Simulation summary

r²SCAN run on Ga₃AlAs₂Sb₂ in P1, #1, neutral Ga-on-As antisite defect (next to 1 Al and 3 Ga), pure-element reservoirs, 32-atom supercell finished: formation energy = 1.98 eV
HSE run on SnGe₆STe₆ in Cm, #8, neutral Te vacancy (site 5 of 6), pure-element reservoirs, 42-atom supercell (remark: doubtful: it includes the strain energy of another functional's geometry) finished: formation energy = 1.68 eV